We ran r2SCAN+SOC on SiTe2 in #122 (remark: The undoped crystal's own electrons and holes change the coefficient by 10 μV/K or more up to 10¹⁸ per cm³ at 900 K, and the second set's often at heavier doping and lower temperature too. Those values hang on the gap, and on giving electrons and holes the same relaxation time. r2SCAN usually makes a gap too narrow. HSE06 gives these bands a gap of 1.35 eV) and found that its intrinsic Seebeck coefficient along the a axis at 600 K is -100 uV/K, its intrinsic Seebeck coefficient along the a axis at 900 K is -80 uV/K, its Seebeck tensor component Scc at 600 K without doping is -93 uV/K and its Seebeck tensor component Scc at 900 K without doping is -191 uV/K.

When pirquitasite (Ag2ZnSnS4) in #82 is calculated with r2SCAN+SOC (remark: The undoped crystal's own electrons and holes change the coefficient by 10 μV/K or more up to 10¹⁸ per cm³ at 900 K, and the second set's often at heavier doping and lower temperature too. Those values hang on the gap, and on giving electrons and holes the same relaxation time. r2SCAN usually makes a gap too narrow. HSE06 gives these bands a gap of 1.63 eV), the intrinsic Seebeck coefficient along the a axis at 600 K is -572 uV/K, the intrinsic Seebeck coefficient along the a axis at 900 K is -387 uV/K, the Seebeck tensor component Scc at 600 K without doping is -561 uV/K and the Seebeck tensor component Scc at 900 K without doping is -402 uV/K.